Formula; Case; Functional; Remark; Transition level above valence band of amorphous InGa3Zn2O8 (+1/0) [eV]
Sn_Ga defect near the interface between amorphous Al2O3 and the amorphous InGa3Zn2O8 beneath it; within non-crystalline InGa3Zn2O8, 0.7 Å from interface no. 1; HISS; "one site in one model; one charge is only metastable; the glass itself may hold the carrier; the same calculation in HSE06 missed its lab check"; 4.04
V_O + 2 F near the a-HfO2/a-InGa3Zn2O8 interface; within non-crystalline HfO2, 2.0 Å from interface no. 1; TASK; "one site in one model; a metastable level in HSE06; the glass itself may hold the carrier; the same calculation in HSE06 missed its lab check"; 0.43